First-principles data

## Sb₃Te₂Se₂ (No. 12)
r²SCAN+rVV10 results
⟨q_Bader⟩(Sb): 0.69 e
⟨q_Bader⟩(Te): -0.35 e
⟨q_Bader⟩(Se): -0.68 e

## K₂LaAcO₄ (No. 10)
r2SCAN meta-GGA results
⟨q_Bader⟩(K): 0.81 e
⟨q_Bader⟩(La): 2.05 e
⟨q_Bader⟩(Ac): 2.16 e
⟨q_Bader⟩(O): -1.46 e